DFT results

1. amorphous InGaZnO4 of low density (5.24 g/cm³), O atom (bonded to 1 In, 1 Ga and 1 Zn; 3.65 Å from the defect) at an O vacancy (charge 0; the missing O was bonded to 2 In and 2 Zn; nearest metals In at 2.1 Å, In at 2.1 Å, Zn at 2.5 Å, Zn at 2.6 Å and Ga at 3.7 Å): DFT (r2SCAN) (remark: such values missed their lab check; a learned potential made the glass; includes a lasting rearrangement of the glass) nuclear quadrupole coupling constant C_Q of ¹⁷O 4.96 MHz, ηQ 0.78